Calculated properties

When the GaSb/In0.9375Al0.0625As0.5Sb0.5 heterojunction on a (001) GaSb substrate is calculated with HSE06 + SOC, the conduction-band offset (In0.9375Al0.0625As0.5Sb0.5 minus GaSb) is -0.557 eV, the valence-band offset (GaSb minus In0.9375Al0.0625As0.5Sb0.5) is 0.162 eV and the calculated bandgap of GaSb is 0.589 eV.